Simulation summary

We ran DFT-HSE06 on a substitutional Ba impurity at the Sr site (10-fold site) in Sr₄As₂O (I4/mmm, no. 139) (1 out of 20) and found that its computed largest E_g near the Fermi energy is 1.800 eV and its computed energy separation between the highest filled and lowest empty states is 1.800 eV.
When a substitutional C impurity at the N site in cubic spinel Ge₃N₄ (1 out of 16) is calculated with DFT-HSE06, the computed largest E_g near the Fermi energy is 1.519 eV, the computed energy separation between the highest filled and lowest empty states is 0.000 eV, the net spin magnetic moment per cell is 1 μ_B and the maximum spin magnetic moment on a single atom is 0.351 μ_B.
When the neutral N vacancy (site 5 of 6) in Al₆ZnSiN₈ (Pm, no. 6) (32-atom supercell) is calculated with r²SCAN0 (remark: doubtful), the computed largest E_g near the Fermi energy is 2.396 eV.
We ran DFT-HSE06 on a neutral Al vacancy in Ga2Al2SnO8 (C2/m) (39-atom cell) and found that its computed largest E_g near the Fermi energy is 2.379 eV, its computed energy separation between the highest filled and lowest empty states is 1.337 eV, its net spin magnetic moment per cell is 3 μ_B and its maximum spin magnetic moment on a single atom is 0.699 μ_B.
Measurements on undoped B6P (R-3m) find a band gap of 3.3 eV (300 K, indirect). When a substitutional Se impurity at the P site in B₆P (R3̄m, no. 166) (1 out of 4) is calculated with DFT-r2SCAN, the computed largest E_g near the Fermi energy is 1.338 eV and the computed energy separation between the highest filled and lowest empty states is 0.319 eV.
We ran rev-vdW-DF2 on Cu substituting for Ge (site 1 of 2) in Ge2BiSbTe5 (R3m) (12.5% Cu) and found that its computed largest E_g near the Fermi energy is 0.306 eV and its computed energy separation between the highest filled and lowest empty states is 0.000 eV.
Experimentally, undoped BaSnO3 (perovskite, Pm-3m) has a band gap of 3.1 eV. We ran DFT-PBE on Pb substituting for Ba in cubic BaSnO3 (Pm-3m) (1 in 7) and found that its computed largest E_g near the Fermi energy is 0.818 eV and its computed energy separation between the highest filled and lowest empty states is 0.818 eV.
We ran PBE0 on a substitutional W impurity at the Mo site in wulfenite (MoPbO₄) (I4₁/a, no. 88) (1 out of 4) and found that its computed largest E_g near the Fermi energy is 4.595 eV and its computed energy separation between the highest filled and lowest empty states is 4.595 eV.
Experimentally, undoped GaP (zincblende, F-43m) has a band gap of 2.27 eV (300 K, indirect). We ran DFT (LDA) on neutral interstitial Ga in zincblende GaP (F4̄3m, no. 216) (32-atom supercell) and found that its computed largest E_g near the Fermi energy is 0.606 eV and its computed energy separation between the highest filled and lowest empty states is 0.000 eV.
In the lab, Mg0.5Zn0.5O (alloy) shows a band gap of 4.5 eV (film, metastable solid solution). We ran BLYP on Ni substituting for Zn in MgZnO2 (P3m1) (1 in 9) and found that its computed largest E_g near the Fermi energy is 0.924 eV and its computed energy separation between the highest filled and lowest empty states is 0.000 eV.
We ran DFT-HSE06 on the neutral Si vacancy (site 2 of 2) in ZrHfSi₂O₈ (Pm, no. 6) (24-atom supercell) and found that its computed largest E_g near the Fermi energy is 2.665 eV, its computed energy separation between the highest filled and lowest empty states is 0.482 eV, its net spin magnetic moment per cell is 4 μ_B and its maximum spin magnetic moment on a single atom is 1.192 μ_B.
When a substitutional Si impurity at the Tl site in TlBS₃ (P2₁/c, no. 14) (with 12.5% silicon) is calculated with WC, the computed largest E_g near the Fermi energy is 0.985 eV and the computed energy separation between the highest filled and lowest empty states is 0.188 eV.
When AlGa₂As₂Sb (Pmn2₁, no. 31) is calculated with rSCAN, the computed largest E_g near the Fermi energy is 0.980 eV and the computed energy separation between the highest filled and lowest empty states is 0.980 eV.
We ran revPBE on Br substituting for S (site 2 of 3) in SrCa4S5 (R-3m) (1 in 15) and found that its computed largest E_g near the Fermi energy is 2.545 eV and its computed energy separation between the highest filled and lowest empty states is 0.000 eV.
We ran DFT (LDA) on the neutral N vacancy (next to 3 Si) in GeSi₅N₈ (I4̄, no. 82) (28-atom supercell) and found that its computed largest E_g near the Fermi energy is 1.306 eV and its computed energy separation between the highest filled and lowest empty states is 0.000 eV.
Measurements on undoped Si3N4 (amorphous) find a band gap of 5.0 eV (stoichiometric). We ran DFT-PBEsol on the neutral Si vacancy in β-Si₃N₄ (42-atom supercell) (remark: doubtful: the moment doesn't fit the electron count, so bands are partly filled on this k-mesh) and found that its computed largest E_g near the Fermi energy is 3.620 eV and its computed energy separation between the highest filled and lowest empty states is 0.000 eV.
We ran DFT-PBE on TiZr₂HfO₈ (C222, no. 21) and found that its computed largest E_g near the Fermi energy is 2.980 eV and its computed energy separation between the highest filled and lowest empty states is 2.980 eV.
We ran HSE06@PBE on InKP₂S₇ (C2, no. 5) and found that its computed largest E_g near the Fermi energy is 3.019 eV and its computed energy separation between the highest filled and lowest empty states is 3.019 eV.
When defect chalcopyrite Al₂CdTe₄ is calculated with HSE06@PBE, the computed largest E_g near the Fermi energy is 2.355 eV and the computed energy separation between the highest filled and lowest empty states is 2.355 eV.
We ran HSE06+D3(BJ) on Zn₅MgS₄Te₂ (P3m1, no. 156) and found that its computed largest E_g near the Fermi energy is 1.191 eV and its computed energy separation between the highest filled and lowest empty states is 1.191 eV.
When Sn₂Pb₂S₃Se (P1, no. 1) is calculated with DFT-HSE06, the computed largest E_g near the Fermi energy is 0.250 eV and the computed energy separation between the highest filled and lowest empty states is 0.250 eV.
As measured, Si0.5Ge0.5 (alloy, amorphous) has an optical gap of 1.45 eV (film, hydrogenated a-Si,Ge:H, about 50 at.% Ge, glow discharge, Tauc plot). We ran WC on SiGe (R3̄m, no. 166) and found that its computed largest E_g near the Fermi energy is 0.347 eV and its computed energy separation between the highest filled and lowest empty states is 0.347 eV.
When a neutral Ge-on-Sb antisite (next to 6 Te) in a sheet of GeSb₂Se₂Te₂ (28-atom supercell) is calculated with DFT-PBEsol, the computed largest E_g near the Fermi energy is 0.640 eV and the computed energy separation between the highest filled and lowest empty states is 0.000 eV.
We ran B3LYP on Sc₂GaInN₄ (P3m1, no. 156) and found that its computed largest E_g near the Fermi energy is 2.903 eV and its computed energy separation between the highest filled and lowest empty states is 2.903 eV.
When Cd₂SSe (P3m1, no. 156) is calculated with revPBE+D3, the computed largest E_g near the Fermi energy is 1.051 eV and the computed energy separation between the highest filled and lowest empty states is 1.051 eV.
When the neutral H interstitial in GeSi₂N₄ (Imma, no. 74) (28-atom supercell) is calculated with DFT-PBEsol, the computed largest E_g near the Fermi energy is 1.800 eV and the computed energy separation between the highest filled and lowest empty states is 0.000 eV.
We ran HSEsol on HfCeO₄ (C2/c, no. 15) (remark: doubtful: the step to a band edge, which was taken from another method's bands, may not hold here) and found that its computed largest E_g near the Fermi energy is 3.617 eV and its computed energy separation between the highest filled and lowest empty states is 3.617 eV.
When a substitutional As impurity at the S site (next to 4 Cd) in HgCd₅S₅Se (P31m, no. 157) (with 6.67% arsenic) is calculated with DFT-HSE06 (remark: doubtful: the k-mesh, or the interpolation on it, may be too coarse), the computed largest E_g near the Fermi energy is 0.727 eV.
When the neutral Mg vacancy (site 2 of 2) in Mg₂GeHfO₆ (R3, no. 146) (40-atom supercell) is calculated with HSEsol, the computed largest E_g near the Fermi energy is 4.634 eV, the computed energy separation between the highest filled and lowest empty states is 0.372 eV, the net spin magnetic moment per cell is 2 μ_B and the maximum spin magnetic moment on a single atom is 0.415 μ_B.
When MgGeTi2O6 (R3) is calculated with DFT-r2SCAN, the computed largest E_g near the Fermi energy is 1.821 eV and the computed energy separation between the highest filled and lowest empty states is 1.722 eV.
We ran DFT-r2SCAN on Al₃AsSb₂ (P3m1, no. 156) and found that its computed largest E_g near the Fermi energy is 0.555 eV and its computed energy separation between the highest filled and lowest empty states is 0.555 eV.
Experiment gives ZrO2 (phase not stated) a band gap of 5.8 eV (gate oxide). When ZrO₂ (C2/m, no. 12) is calculated with PBE0@PBE, the computed largest E_g near the Fermi energy is 7.130 eV and the computed energy separation between the highest filled and lowest empty states is 7.130 eV.